Within RPBE, an isolated Ru adatom on a monolayer of Cu grown pseudomorphically on Ru(0001) (remark: not checked against measurements; the adatom is metastable, as it's lower once it enters or rearranges the surface; it may sink or react before it hops; it's partly embedded in the top layer; the added element's arrangement is assumed) is found to have an Ed (hopping, easiest direction) of 0.371 eV and an Ea for exchange with a surface atom of 0.078 eV.